Calculated properties

When Pt₃Zn₂Te (I4/mmm) is calculated with r2SCAN+rVV10, the density is 13.82 g/cm³, the energy above competing phases is 82 meV/atom, the cohesive energy is 4.50 eV/atom and the states at Fermi level is 0.39 per eV per atom.
We ran r2SCAN+rVV10 on Ta2NiSe6 (P-3m1) and found that its density is 7.81 g/cm³, its energy above competing phases is 35 meV/atom, its cohesive energy is 4.93 eV/atom and its states at Fermi level is 0.45 per eV per atom.
We ran r2SCAN on Sc2Ge2SeS4 (P-3m1) and found that its density is 3.75 g/cm³, its energy above competing phases is 134 meV/atom and its cohesive energy is 4.56 eV/atom.
We ran r2SCAN+D4 on Y₅ZrN₄F₄ (P2/m) and found that its density is 5.78 g/cm³, its energy above competing phases is 66 meV/atom and its states at Fermi level is 0.18 per eV per atom.